DFT results

According to DFT (r2SCAN), hollandite KO8V4(1 0 0) (outermost layer a half layer of K, subsurface O) has a surface energy of 0.55 J/m².
At the DFT (r2SCAN) level, In2Rh(1 1 1) in P4/mmm (outermost layer In2Rh, subsurface In2Rh) shows a surface energy of 0.92 J/m².
According to DFT (r2SCAN), CuHoSi(10-10) in P63/mmc (outermost layer a half layer of Ho, subsurface CuSi) has a surface energy of 1.99 J/m².
At the r2SCAN+rVV10 level, Sc4SeTe4(0 0 1) in C2/m (outermost layer Te, subsurface Sc and Te) shows a surface energy of 0.45 J/m².